## clean W(110), reaction Hf(NMe2)4 → C8H23HfN4* + H* (by C-H scission; Hf(NMe2)4 = tetrakis(dimethylamido)hafnium) at a full inhibitor layer of 1,3-diisopropylimidazol-2-ylidene (bound by IiPr → C9H15N2* + ½ H2; 1.3 per nm²), A = 1.48 nm², P = 10 Pa
transition-state theory on r2SCAN+rVV10 results
remark: not checked against measurements; with estimated vibrations
activation energy for reaction out of the adsorbed state from the Arrhenius equation at 250 °C: 0.45 eV
log10(ν / s⁻¹) of the reaction out of the adsorbed state at 250 °C: 8.5
log10[k(250 °C)/s⁻¹] for the adsorbed precursor state reacting: 4.1
log10 of the reverse rate constant in s⁻¹ at 250 °C: -1.1
lg of the reactive collision probability at the surface at 250 °C: -5.4

## Mg-Zr co-doped wurtzite GaN with 16.7% Mg and 16.7% Zr on the cation sites, single-domain, fully relaxed Ga32Mg8Zr8N48 supercell, one special quasi-random structure
r2SCAN meta-GGA results
remark: the same calculation in r2SCAN+rVV10 missed its lab check
piezoelectric charge constant d33: 10.4 pm/V
piezoelectric charge constant d31: -3.9 pm/V
piezoelectric charge constant d15: -3.4 pm/V
effective thin-film piezoelectric constant d33,f, clamped in plane, along c: 6.95 pm/V

## amorphous 1:3:2 indium-gallium-zinc oxide, Ga atom (bonded to 4 O at 1.81 to 1.89 Å) (the lower in coupling of 2 such), defect-free, melt-quenched sample 7
LAK on r2SCAN geometries results
remark: such values missed their lab check; a learned potential made the glass
C_Q(⁷¹Ga): -6.6 MHz

## methylated amorphous SiO2 with 2.8 Si-CH3/nm² and 1.4 OH/nm² (model of SiOCH), tricarbonyl(trimethylenemethane)ruthenium adsorbed on a full inhibitor layer of HCOOH (bound by HCOOH + OH* → CHO2* + H2O; 1.4 per nm²), less one molecule per cell,, A = 1.45 nm², P = 10 Pa
transition-state theory on ωB97M-V//r2SCAN+rVV10 results
remark: not checked against measurements; one patch of a glass that a learned potential made; the slab may have a lower form; with estimated vibrations
log10 of the equilibrium fractional coverage by the intact molecule at 250 °C, ignoring reactions: -9.0

## NbC (space group Fm-3m)
r2SCAN meta-GGA results
bulk elastic modulus: 311 GPa
experiment: bulk modulus = 300 GPa (ultrasonic)

## elemental silicon, Al(i), charge +2, spin 1/2, about Td symmetry, nucleus: Al with 10 Si at 2.48 to 2.77 Å, part of the defect and with the most spin
DD-PBE0 on HSE06 geometries results
²⁷Al CQ: 0.00 MHz
Voronoi spin population of the atom: 0.207 electrons

## Au2 Sn1 Y2 (space group P42/mnm, #136), DFT-r2SCAN optimised crystal structure
r2SCAN + spin-orbit coupling results
Fermi velocity averaged over the Fermi surface: 5.31 ×10⁵ m/s

## 4H-carborundum (space group P63mc, #186), S(Si), k-type Si site, M = 0 μB (q = 0), M = 1 μB (q = -1), metastable structure at q = 0
r2SCAN meta-GGA results
mass-weighted atomic displacement between the relaxed 0 and -1 charge states: 0.85 amu^½ Å
max. atomic displacement, 0/-1: 0.12 angstrom

## wurtzite AlN (space group P63mc), vacancy of Al next to a vacancy of N, charge +1, spin 1/2, about C1 symmetry, nucleus: Al with 4 N at 1.86 to 1.89 Å, 1.86 Å from the atom with the most spin
PBEsol on HSE06 geometries results
remark: the isotropic part lacks core polarization
isotropic ²⁷Al HFCC: -21.5 MHz
²⁷Al anisotropic hyperfine constant b (A∥ = a + 2b): 1.16 MHz

## low-density amorphous structure of InGaZnO4 at 5.24 grams per cubic centimetre, O atom (bonded to 2 In and 1 Ga at 1.86 to 2.16 Å), defect-free, melt-quenched sample 6
r2SCAN meta-GGA results
remark: such values missed their lab check; a learned potential made the glass
NQCC C_Q for ¹⁷O: 4.25 MHz
η (EFG): 0.89

## gaseous GaCl3(py), py: pyridine
PBE0-D3(BJ) results
permanent electric dipole moment: 8.79 D
HOMO level: -8.34 eV
theoretical H-L gap: 5.78 eV
E_ZPE: 251.0 kJ/mol
molar entropy under standard conditions of pressure, 298 K: 455 J/(mol K)
harmonic wavenumber of the most intense infrared absorption: 417 cm⁻¹

## clean Ru(0001), reaction [C5H9O2]* + Ru(EtCp)2 → EtCp* + [C5H9O2]Ru(EtCp)* (Ru(EtCp)2 = bis(ethylcyclopentadienyl)ruthenium) at a full inhibitor layer of pivalic acid (bound by tBuCOOH → C5H9O2* + ½ H2; 3.8 per nm²), A = 1.57 nm², P = 10 Pa
transition-state theory on optB88-vdW//r2SCAN+rVV10 results
remark: not checked against measurements; from a constrained structure, not a true saddle; the final products' energy is unknown; with estimated vibrations
log10 of the net rate per site in s⁻¹ at 150 °C, ignoring competing reactions: -57.4
log10 of the net rate per site in s⁻¹ at 250 °C, ignoring competing reactions: -46.7
log10 of the net rate per site in s⁻¹ at 350 °C, ignoring competing reactions: -39.4

## clean Cu(111), surface Cu atom (bonded to 9 Cu, and to 2 C of the adsorbate; 0.1 Å above the adsorbate-free surface's top heavy atom) beside reacted MgCp2 (split into C5H5Mg (on Cu) and C5H5 (on Cu)), surface coverage 1.14 nm⁻²
r2SCAN+rVV10 results
remark: other products may be lower
d_min(Cu–Cu): 2.50 angstrom
Cu-Cu bond length (max): 2.62 angstrom
length of the shortest copper–carbon bond to the adsorbate: 2.30 angstrom
maximum bond length r_max(Cu–C_ads): 2.31 angstrom

## gaseous Mo(CO)5⁻, anion of: pentacarbonylmolybdenum
ωB97M-V//ωB97X-D3(BJ) results
spin degeneracy of the electronic ground state: 2

## magnesium monoxide (space group Fm-3m, #225), under (111)[11-2] shear, all other stress components relaxed
RPBE results
remark: the same calculation in r2SCAN missed its lab check; in r2SCAN an instability sets in before the peak
ideal shear strength (first maximum of the true stress): 22.5 GPa

## amorphous oxide of In and Ga in the atomic ratio 2:1, In atom (neighbours O at 2.09, 2.10, 2.12, 2.18 and 2.36 Å; nearest metal Ga at 2.89 Å; 5.04 Å from the defect) at an O vacancy (charge +1; the missing O was bonded to 2 In and 1 Ga; nearest metals Ga at 1.9 Å, In at 2.0 Å, In at 2.7 Å, In at 3.3 Å and In at 3.5 Å)
LAK on r2SCAN geometries results
remark: not checked against measurements; a learned potential made the glass; it may ionize in a larger cell; the isotropic part lacks core polarization; this form is never the stable one in HSE06
¹¹⁵In isotropic hyperfine coupling constant: 154 MHz
¹¹⁵In A-tensor principal value (smallest by absolute value): 150 MHz
principal ¹¹⁵In hyperfine coupling constant of intermediate magnitude: 151 MHz
principal hyperfine parameter Aii of ¹¹⁵In (largest in magnitude): 161 MHz